Simulation summary

Within RPBE//rev-vdW-DF2, the reaction 5 Al(C2H5)3(g) + TaCl5(g) → Ta(s) + 5 Al(C2H5)2Cl(g) + 5/2 C2H4(g) + 5/2 C2H6(g) (remark: this method missed its lab check, putting depositions too far uphill) is found to have a ΔE_el for the reaction of -2.24 eV, a reaction free energy at 200 °C with each gas at 1 bar of -4.98 eV, a reaction free energy at 300 °C with each gas at 1 bar of -5.54 eV and a reaction free energy at 400 °C with each gas at 1 bar of -6.07 eV. Within r2SCAN+rVV10//rev-vdW-DF2, the reaction AlCpCl* → AlCl* + (Cp)* on Al-terminated Al3Ta(110) (remark: the same calculation in rev-vdW-DF2 missed its lab check) is found to have a forward barrier E_a,fwd, referenced to the adsorbed reactant of 0.82 eV. Within r2SCAN+rVV10, one Ru atom on free-standing monolayer 1H-MoS2 with one S vacancy in the upper face, at 4% biaxial tension (remark: this method missed its lab check) is found to have an E_sheet + E_free atom − E_sheet+atom at the most stable site of 5.14 eV, a relative energy of the permeation transition state (reference: isolated atom) of -2.73 eV, an energy at the most stable site relative to bulk Ru of 1.53 eV, a transition-state energy of through-layer migration, bulk ruthenium as reference of 3.95 eV, a lowest-energy-site energy with respect to an adatom on the pristine monolayer of -2.04 eV and a transition-state energy for passing through the sheet, relative to an adatom on the pristine sheet of 0.37 eV. an isolated neutral Br–Hg atom pair (lowest-energy state found, with respect to the isolated atoms) was studied in scalar-relativistic CCSD(T) (remark: not checked against measurements), where its E_int at R = 1.8 Å equals 6.495 eV, its E_int at R = 2 Å equals 1.879 eV, its E_int at R = 2.2 Å equals 0.009 eV and its E_int at R = 2.4 Å equals -0.607 eV. Within PBEsol on HSE06 geometries, an N vacancy (charge +2; spin moment 1 μB; 1.8 Å into the amorphous Si3N4 from the interface at the N face (000-1) of Al0.25Ga0.75N; nearest its centre are Si at 1.8 Å, N at 2.7 Å and N at 2.8 Å) in a stack of Si3N4 on the polar faces of Al0.25Ga0.75N (remark: atoms' shifts narrowly missed their lab check; one small model of the interface) is found to have a defect-induced initial-state ΔE_B(Si 2p) for one atom at a distance of 1.8 Å from the defect center of 0.33 eV, a defect-induced initial-state ΔE_B(N 1s) for one atom at a distance of 2.7 Å from the defect center of 1.13 eV, a change in N 1s binding energy on introducing the defect (initial-state model, single atom, lower in value of 2 kinds of site 2.8 Å from the defect centre) of 0.64 eV, a change in N 1s binding energy on introducing the defect (initial-state model, single atom, higher in value of 2 kinds of site 2.8 Å from the defect centre) of 0.70 eV, a defect-induced initial-state ΔE_B(Si 2p) for one atom at a distance of 2.8 Å from the defect center of 1.48 eV and a defect-induced initial-state ΔE_B(N 1s) for one atom at a distance of 3.0 Å from the defect center of 0.91 eV. Within r2SCAN on r2SCAN+rVV10 geometries, one H2O molecule in organosilicate glass (SiCOH) with two methyl groups to three Si (modelled as Si27C18O45H54) (at one cell's bottleneck, centred 2.37 Å from the nearest atom of the undisturbed glass, closest contact H to H 2.08 Å) (remark: not checked against measurements; the glass is a bond-switching model; a lower path may be missing) is found to have an activation energy of permeability (peak of the lowest-barrier path across the glass, gas-phase reference) of -0.08 eV and an activation energy for diffusion, from the most stable site to the top of the easiest path through the glass of 0.32 eV. A Zn atom (neighbours O at 1.92, 1.96, 2.00 and 2.27 Å; nearest metal Zn at 2.83 Å) in amorphous indium gallium zinc oxide with an atomic ratio of In:Ga:Zn = 1:3:6 (quenched sample no. 1, free of defects) was studied in LAK ΔSCF on r2SCAN geometries (remark: not checked against measurements; a learned potential made the glass), where its Zn 2p binding energy relative to the average for zinc in the defect-free film equals 0.63 eV. Within HSE06 ΔSCF on r2SCAN+rVV10 geometries, a C atom (bonded to 3 H and C) of gaseous N,N'-dimethylacetamidine (HMe-amd) (isolated molecule) is found to have a C 1s XPS binding energy on the vacuum scale with single-line experimental calibration of 290.95 eV and a ΔBE(C 1s) vs. gas-phase CH4 (reference C bonded to 4 H) of 0.11 eV. An inhibitor layer of ethanethiol (bound by EtSH + OH* → C2H5S* + H2O) on a-HfO2 (6.7 OH/nm²) (A = 1.19 nm² per cell) was studied in optB88-vdW//r2SCAN+rVV10 (remark: r2SCAN+rVV10 missed its lab check on layers' densities and losses; one patch of a glass that a learned potential made), where its differential reaction energy per molecule between coverages of 0 and 0.8 nm⁻² equals 0.02 eV, its differential reaction energy per molecule between coverages of 0.8 and 1.7 nm⁻² equals -0.01 eV, its differential reaction energy per molecule between coverages of 1.7 and 2.5 nm⁻² equals -0.21 eV, its differential reaction energy per molecule between coverages of 2.5 and 3.3 nm⁻² equals 0.13 eV and its differential reaction energy per molecule between coverages of 3.3 and 4.2 nm⁻² equals 0.52 eV. Within r2SCAN+rVV10//rev-vdW-DF2, the reaction Ti(CH3CH(CH3)O)4(g) + 1/2 [AlI3]2(g) + 7/2 H2(g) → TiAl(s) + 4 CH3CH(CH3)OH(g) + 3 HI(g) (remark: this method missed its lab check, putting depositions too far uphill) is found to have a ΔE_el for the reaction of 6.91 eV, a reaction free energy at 200 °C with each gas at 1 bar of 5.41 eV, a reaction free energy at 300 °C with each gas at 1 bar of 5.05 eV and a reaction free energy at 400 °C with each gas at 1 bar of 4.72 eV. A Zn atom (neighbours O at 1.95, 2.02, 2.03, 2.10 and 2.33 Å; nearest metal Ga at 2.80 Å) in amorphous indium gallium zinc oxide with an atomic ratio of In:Ga:Zn = 1:4:1 (quenched sample no. 2, free of defects) was studied in HSE06 ΔSCF on r2SCAN geometries (remark: not checked against measurements; a learned potential made the glass), where its Zn 2p binding energy relative to the average for zinc in the defect-free film equals 0.08 eV. Within rev-vdW-DF2, one Ir atom on free-standing monolayer 1H-TaS2 with O in place of one S of the upper face (where it lands from below) is found to have a Bader effective charge of Ir, positive for electron loss of -0.23 e, an Ir magnetic moment (Hirshfeld) of 0.00 μ_B, a total magnetic moment of 0 μ_B, a nearest-neighbor Ir–S distance of 2.25 Å and a nearest-neighbor Ir–Ta distance of 2.66 Å. Within RPBE on rescaled rev-vdW-DF2 geometries, Si/Ti-terminated C54-TiSi2(131) with one Si atom 2.8 Å below the surface replaced by N (off-site relaxation of N, indices for a cell with a < b < c) (remark: the same calculation in rev-vdW-DF2 missed its lab check on pure metals) is found to have an E_form(N_Si) with respect to NH3(g) − 3/2 H2(g) and solid Si of 2.60 eV and an energy of the impurity at this site relative to the same kind of site 4.6 Å deep (negative means more stable here) of -0.38 eV. zirconium trialuminide (No. 221) (Al excess of 0.2 at.%) was studied in PBEsol + dilute-defect thermodynamics (remark: the same calculation in r2SCAN missed its lab check on diffusion in compounds; a lower path may exist), where its Q_2V,eff at 300 °C (E_f,2V + E_m,2V) equals 3.30 eV. Within r2SCAN+rVV10, a 3-atom Bi cluster on bare AlN(10-10) (unreacted with the surface) (remark: this method missed its lab check) is found to have an energy of the heaped or upright form less the flat-lying form of 1.32 eV. An O atom (bonded to 2 In and 1 Ga; 3.16 Å from the defect) at an O vacancy (charge 0; the missing O was bonded to 1 In, 1 Ga and 2 Zn; nearest metals In at 1.5 Å, Ga at 1.8 Å, Zn at 1.8 Å, Zn at 2.8 Å and Ga at 3.7 Å) in amorphous indium gallium zinc oxide with an atomic ratio of In:Ga:Zn = 2:1:1 was studied in HSE06 on r2SCAN geometries (remark: such values missed their lab check; a learned potential made the glass), where its ¹⁷O quadrupolar coupling constant C_Q equals 4.78 MHz.